Simulation summary

r²SCAN + SOC run on LiErO2 in I41/amd, electrons finished: max. power factor/τ (T = 300 K) = 2.9 ×10¹⁰ W/(m K² s), max. power factor/τ (T = 600 K) = 9.3 ×10¹⁰ W/(m K² s), max. power factor/τ (T = 900 K) = 21 ×10¹⁰ W/(m K² s)